Simulation summary

We ran hybrid DFT (HSE06) on orthorhombic Y2Ni2Ga in Immm (biaxially strained by -1.5% in the (001) plane) and found that its V/N is 18.1 Å3/atom.